First-principles data

r2SCAN+rVV10 shifted to the HSE06 gap gives C14H8N2 (C2/c, #15) a refractive index in the long-wavelength limit of 1.90, a clamped-ion dielectric permittivity ε(∞) of 3.60, a RI at 589 nm of 1.98, a long-wavelength refractive-index anisotropy of 0.483, a Δn(589 nm) of 0.552 and a constringence of 15.
r2SCAN+rVV10 shifted to the HSE06 gap predicts that C17H17O5P (P2_1, #4) has a refractive index in the long-wavelength limit of 1.80, a clamped-ion dielectric permittivity ε(∞) of 3.23, a RI at 589 nm of 1.88, a long-wavelength refractive-index anisotropy of 0.340, a Δn(589 nm) of 0.442 and a constringence of 9.6.
r2SCAN shifted to the HSE06 gap predicts that LaTiSbO6 (P312, #149) has a refractive index in the long-wavelength limit of 1.99, a clamped-ion dielectric permittivity ε(∞) of 3.95, a RI at 589 nm of 2.03, a long-wavelength refractive-index anisotropy of 0.064, a Δn(589 nm) of 0.070 and a constringence of 32.
r2SCAN+rVV10 shifted to the HSE06 gap gives Sr2ZnSbAs (Cmc2_1, #36) a refractive index in the long-wavelength limit of 3.17, a clamped-ion dielectric permittivity ε(∞) of 10.1, a RI at 589 nm of 3.68, a long-wavelength refractive-index anisotropy of 0.044, a Δn(589 nm) of 0.257 and a direct-transition absorption onset at α = 1 × 10⁴ cm⁻¹ of 1.06 eV.
r2SCAN+U shifted to the HSE06 gap gives Zn2FeV3O11 (P-1, #2) a refractive index in the long-wavelength limit of 2.17, a clamped-ion dielectric permittivity ε(∞) of 4.69, a RI at 589 nm of 2.26, a long-wavelength refractive-index anisotropy of 0.074, a Δn(589 nm) of 0.080 and a constringence of 17.
r2SCAN+U shifted to the HSE06 gap predicts that Rb2NiPdCl6 (Fm-3m, #225) has a refractive index in the long-wavelength limit of 2.04, a clamped-ion dielectric permittivity ε(∞) of 4.16, a RI at 589 nm of 2.19, a direct-transition absorption onset at α = 1 × 10⁴ cm⁻¹ of 2.80 eV, a calculated offset of the absorption onset above the band gap of 1.20 eV and a direct-transition absorption onset at α = 10 × 10⁴ cm⁻¹ of 3.17 eV.
r2SCAN shifted to the HSE06 gap predicts that YVPt2Sn2 (Pmn2_1, #31) has a refractive index in the long-wavelength limit of 4.55, a clamped-ion dielectric permittivity ε(∞) of 20.7, a RI at 589 nm of 4.69, a long-wavelength refractive-index anisotropy of 0.057, a Δn(589 nm) of 0.538 and a direct-transition absorption onset at α = 1 × 10⁴ cm⁻¹ of 1.27 eV.
r2SCAN+rVV10 shifted to the HSE06 gap predicts that Cu2MnSnTe2Se2 (C2, #5) has a refractive index in the long-wavelength limit of 3.31, a clamped-ion dielectric permittivity ε(∞) of 10.9, a RI at 589 nm of 3.23, a long-wavelength refractive-index anisotropy of 0.294, a Δn(589 nm) of 0.450 and a direct-transition absorption onset at α = 1 × 10⁴ cm⁻¹ of 0.83 eV.